First-principles data

We ran r2SCAN on Mg3TiIr4 (space group P4/mmm) and found that its Ti 3d projected DOS at the Fermi level (states/eV per Ti atom) is 0.41 and its Ir 5d projected DOS at the Fermi level (states/eV per Ir atom) is 0.32.